Calculated properties

Within r2SCAN+rVV10, antipolar orthorhombic (Pbca) HfO2 with Y on 12.5% of the cation sites and compensating vacancies on 3.12% of the O sites (clamped to the polar phase's (001) plane at -2% biaxial strain, in its own lowest orientation, one quasi-random Hf28Y4O62 cell) is found to have an ECN(Y) of 6.7, an average bond length l_av of Y of 2.278 angstrom, an ECN(Hf) of 6.6, an average bond length l_av of Hf of 2.122 angstrom, an ECN(O) of 3.4 and an average bond length l_av of O of 2.133 angstrom.
vacancy-compensated Y-doped Hf0.5Zr0.5O2 in the antipolar Pbca structure, 12.5% Y on cation sites, 3.12% V_O on O sites (in-plane lattice fixed to the polar phase's (001) plane at 0% biaxial strain, most stable orientation of this phase, one Hf14Zr14Y4O62 special quasirandom structure) was studied in r2SCAN+rVV10, where its ECN(Y) equals 6.7, its average bond length l_av of Y equals 2.285 angstrom, its ECN(Hf) equals 6.6, its average bond length l_av of Hf equals 2.126 angstrom, its ECN(Zr) equals 6.6 and its average bond length l_av of Zr equals 2.144 angstrom.